Simulation summary

Crystal; Symmetry; Method; Remark; net spin moment [μ_B/atom]
K2OsBr6; C2/m; DFT (r2SCAN); -; 0.00
PtSiS; Pbca; DFT (r2SCAN); -; 0.00
Zr2RuIr2Sn2; P-4m2; DFT (PBE); -; 0.00
Na2Ag4SeS2; P3m1; DFT (r2SCAN); -; 0.00
TiIr3Te6; P-31c; DFT (r2SCAN); -; 0.11
hcp Mg; P6_3/mmc; DFT (r2SCAN); -; 0.00
K4Na2Ir2O7; C2/m; DFT (r2SCAN); -; 0.00
Cs3TaO4; I-42m; DFT (r2SCAN); -; 0.00
Rb2CrF4; Cmce; r2SCAN+U; the magnetic order is undecided; 0.57
CaCoGe3; I4mm; DFT (r2SCAN); -; 0.00
YHTe; P6_3/mmc; DFT (PBE); -; 0.00
K2Nb2F11; I4/mmm; DFT (r2SCAN); -; 0.07
DyCuGe; P6_3mc; DFT (PBE); 4f moments left out; 0.00
NaFeF6; R-3; r2SCAN+U; the magnetic order is undecided; 0.38
Ta2Co2NiSi; Cmcm; DFT (r2SCAN); -; 0.13
La2CBr2; Ibam; DFT (PBE); -; 0.00
Na2GeTeO6; P21/c; DFT (r2SCAN); -; 0.00
Ni3Ge; I4/mmm; DFT (r2SCAN); -; 0.00
ScRu2C2; P-3m1; DFT (r2SCAN); -; 0.00
Pb2HfO4; Aea2; r2SCAN+rVV10; -; 0.00
CeCuSbF; P4/nmm; DFT (r2SCAN); -; 0.00
Ba2CaMg3P4; P-4m2; HSEsol; -; 0.00
FeO2; Pca21; r2SCAN+U; -; 0.00
Li2EuCd; Fm-3m; DFT (r2SCAN); -; 0.00
ZnSiP2; Pna2_1; HSEsol; -; 0.00
CsSnBr3; C2/m; r2SCAN+rVV10; -; 0.00
Ba3Hg2As4; C2/m; DFT (PBE); -; 0.00
SrCdAsH; R-3m; r2SCANh; -; 0.00
Cs2ZrO3; Cmcm; r2SCAN0; -; 0.00
BaSi3; P6_3/mmc; DFT (r2SCAN); -; 0.00
RbCu2TaTe4; Ama2; r2SCAN+rVV10; -; 0.00
TeI6; P-1; r2SCAN+rVV10; -; 0.00